Computed values

Within DFT-PBEsol, the (2-1-16) surface of Zr4O in R-3 is found to have a surface energy of 1.89 J/m².

La₄P₃S in No. 65 was studied in r²SCAN+rVV10 (remark: 100% if the elements aren't told apart), where its area fraction of the dominant facet family in the Wulff shape equals 67 %.

The (112) surface of hafnium palladium silicide HfPd₅Si in No. 123 was studied in DFT-r2SCAN (remark: on (112), O next to Hf, H to Hf and Pd), where its r2SCAN activation energy for dissociation of adsorbed H₂O equals 0.35 eV and its r²SCAN transition state energy for dissociative chemisorption of H₂O equals -0.68 eV.

The (110) surface of AgGaTe2 in I-42d was studied in HSE06, as a correction to r²SCAN+rVV10, where its HSE06 ionization potential equals 5.35 eV and its HSE06 electron affinity of the most stable surface equals 3.96 eV.

intermetallic CsTl₄Bi₂ in No. 65 was studied in r²SCAN+rVV10, where its K_0 equals 27 GPa.

Within r²SCAN+rVV10, SrCa2F6 in I4/mmm is found to have a V/N of 14.1 Å3/atom.

A Cu substitutional on Mg (Cu_Mg) in ordered Mg₀.₅Cd₀.₅Te in No. 115 was studied in the study of a defect (r²SCAN+rVV10, against HSE06's band edges, with one trapped carrier's self-interaction removed), where its E_form (mid-gap Fermi level, growth conditions favoring the defect) equals 0.37 eV.

Within DFT-r2SCAN, the (001) surface of Sc5S7 in C2/m is found to have a surface energy of 0.54 J/m².

The (101̄1) surface of iridium silicide Ir₂Si₃ in No. 194 was studied in DFT-r2SCAN, where its surface energy equals 1.60 J/m².

1T-platinum diselenide was studied in vdW-DF-cx, where its formation energy per atom equals -0.38 eV/atom.

Ca4ZrN4 in P-1 was studied in DFT-HSE06, where its V/N equals 16.9 Å3/atom.

intermetallic V₂Pd₅Pt₅ in No. 12 was studied in r²SCAN+rVV10, where its maximum local moment m_max equals 1.12 μB, its μ_0M_s equals 0.00 T, its absolute value of the spin polarization at E_F equals 0.00 % and its E(lowest non-FM order) − E(FM) equals -17 meV per magnetic atom.

Within r²SCAN+rVV10, the (103) surface of chalcopyrite cadmium tin arsenide in No. 122 is found to have a surface energy of 0.72 J/m².

SiNCl in Pca21 was studied in DFT-r2SCAN, where its net magnetization equals 0.00 Bohr magnetons per atom.

Cu₂ZnSiSe₂S₂ in No. 1 was studied in r²SCAN+rVV10, where its K_0 equals 82 GPa.

Within a fit to the RPA's screening (on r²SCAN's bands), the magnesium mercury zinc sulfide MgHgZn₂S₄ in No. 82 is found to have a screening parameter μ of 1.24 Å⁻¹.